Simulation summary

| Crystal | Symmetry | Method | Density of states within about 0.4 eV of the Fermi level [states/eV per atom] |
|---|---|---|---|
| Ti-Mo-Co compound Ti₆MoCo₅ | No. 65 | HISS | 0.474 |
| tin germanide (Sn₃Ge₂) | No. 8 | r²SCAN | 0.413 |